First-principles data

DFT-PBEsol gives beta1-Cu3Al (+2.4% biaxial strain in the (001) plane, other dimensions held) an average nearest-neighbor distance of 2.538 Å, a shortest Cu–neighbor distance in the first coordination shell of 2.538 Å and a distance from Cu to its farthest first-shell neighbor of 2.538 Å. DFT-PBEsol gives ScAlNAs (P3m1, trigonal) (on the lattice of GaAlNAs) an average nearest-neighbor distance of 2.039 Å and a Sc-site bond length averaged over the 3 nearest neighbours of 2.093 Å. DFT-PBEsol gives zinc-blende CdS (+2.4% biaxial strain in the (001) plane, other dimensions held) an average nearest-neighbor distance of 2.566 Å, a shortest Cd–neighbor distance in the first coordination shell of 2.566 Å and a distance from Cd to its farthest first-shell neighbor of 2.566 Å. DFT-PBEsol gives SrAlGeH (P3m1) (+2% biaxial strain in the (0001) plane, other dimensions held) an average nearest-neighbor distance of 2.146 Å, a shortest Sr–neighbor distance in the first coordination shell of 2.533 Å and a distance from Sr to its farthest first-shell neighbor of 2.533 Å.